Computed values

compound & space group & system & method & result \\
\hline
Rh$_4$MgSr$_2$Ge$_3$ & C222 & gallium incorporated on the germanium sublattice (4-fold site), 1 out of 9 & DFT (PBEsol) & density of states within about 0.4 eV of the Fermi level 0.408 states/eV per atom \\
reidite (zirconium orthosilicate) & I4$_1$/a & potassium incorporated on the zirconium sublattice, 1 out of 4 & TASK & net spin moment of the cell 3 μB; largest spin moment on one atom 0.438 μB \\